First-principles data

α-cristobalite SiO2(101) with 4.9 single silanols per nm², band of the Si-O stretch of OH bonded to Si (mixed with the motion of the slab's own bonds; the higher in wavenumber of 2 such; one mode per cell) at the reacting site after the step O-Ru(C5H5)* + H2O → O-Ru(OH)* + CpH (earlier: RuCp2 binds at O-H and loses Cp as CpH), 1.6 nm² cell by rev-vdW-DF2 (remark: the product may have lower forms) → mean length of the bonds involved in the stretch 1.606 Å